Sc₃GeS₂ (Immm, no. 71) | DFT (PBEsol) | V/N 18.1 Å³ per atom